Simulation summary

Cu₃MnNi₄ in Fmm2, no. 42
functional: PET-OMat-S (machine-learned potential)
remark: doubtful: the cell and its end members may not have kept one structure
energy of mixing from NiCu and NiMn in the Pmmn structure: -18.64 meV/atom

Ni2MnCu in C2/c
functional: HISS
remark: not the ground state; doubtful: the cell and its end members may not have kept one structure
energy of mixing from NiCu and NiMn in the Pmmn structure: -1012 meV/atom